DFT results

InWN3 (C2/m)
functional: DFT (r2SCAN)
net magnetization: 0.00 μB/atom

monoclinic iridium vanadium oxide IrV$_2$O$_7$ (No. 15)
functional: HSE06+D3
calculated band gap: 0.47 eV

YTa3N6 (P21/c)
functional: DFT (r2SCAN)
calculated density: 9.69 g/cc
decomposition energy ΔE$_d$ (compound minus competing phases): 10 meV atom⁻¹

Ca2Cu5O7 (P2/m)
functional: r2SCAN+U+rVV10
calculated density: 5.14 g/cc
decomposition energy ΔE$_d$ (compound minus competing phases): 65 meV atom⁻¹

triclinic scandium molybdenum oxide ScMoO$_2$ (No. 2)
functional: DFT (r2SCAN)
calculated density: 5.79 g/cc

trigonal TiY$_{10}$B$_{16}$O$_3$ (No. 164)
functional: DFT (r2SCAN)
cell volume per atom: 12.1 Å^3/atom

monoclinic barium vanadium oxide BaV$_8$O$_{20}$ (No. 3)
functional: r2SCAN+U
formation energy per atom: -2.43 eV atom⁻¹

K3SbTe4 (I-43m)
functional: r2SCAN+rVV10
formation energy per atom: -0.81 eV atom⁻¹

rhombohedral lithium iron aluminum hydride LiFeAlH$_6$(01-12) slab (No. 146), without spin polarization
functional: DFT (r2SCAN)
remark: may be polar
surface formation energy: 0.94 J/m2

PtGe3 (P-3m1)
functional: DFT (r2SCAN)
calculated band gap: 0.00 eV

rhombohedral rhodium telluride Rh$_3$Te$_8$ (No. 148)
functional: the RPA on the rivals' mixture (on r2SCAN's orbitals)
energy above the mixture of competing phases (RPA): -31 meV atom⁻¹

ZrNb2O6 (P21/c)
functional: hybrid DFT (HSE06)
calculated E$_g$^dir: 1.35 eV
calculated density: 5.73 g/cc
decomposition energy ΔE$_d$ (compound minus competing phases): 29 meV atom⁻¹